First-principles data

Compound, Space group, Method, Remark, Result
ordered ZrIn0.75Al0.25, "P4/mmm, #123", r2SCAN, -, NN Zr–Al separation 2.97 Å; dNN(In–In) 3.11 Å; dNN(Zr–Zr) 3.11 Å
LaPuNIBr2, C2/m, HSE06, -, "theoretical smallest direct band-gap energy Eg,dir 2.42 eV"
WC-type ZrSe, "P-6m2, #187", r2SCAN, "metallic, and in good metals electrons carry most of the heat", Pugh's ratio B/G 1.62; longitudinal sound velocity 5.72 km s⁻¹; transverse sound velocity 3.33 km s⁻¹; average elastic wave velocity vm 3.69 km s⁻¹; ΘD 404 K; amorphous limit of the lattice thermal conductivity 0.93 W/m-K
La8CuGa2, "C2/m, #12", r2SCAN, -, color coordinate L* 85; a* 0.00; b* (CIELAB color) 1; C* 1
UTcS3, Pnma, r2SCAN, -, theoretical band gap of the insulating spin channel 1.12 eV
La2PdGa2, "C2/m, #12", r2SCAN, -, imaginary part of the dielectric constant due to interband transitions at 3 eV 11; imaginary part of the dielectric constant due to interband transitions at 5 eV 7.4
Ca6InN5, "P6_3/mcm, #193", r2SCAN, -, ab-plane hole mass 4.5 mₑ; mh* (∥ c) 7.8 mₑ
ordered Mn3Ge0.5Si0.5, "P4/mmm, #123", r2SCAN, -, plasma frequency ωp 3.61 eV; root-mean-square Fermi velocity 3.78 ×10⁵ m/s; product of electrical resistivity ρ and carrier mean free path λ 15.0 ×10⁻¹⁶ Ω m²; minimum plasma frequency 3.26 eV; plasma frequency along the direction where it is highest 3.77 eV; ρλ product along the best axis 13.5 ×10⁻¹⁶ Ω m²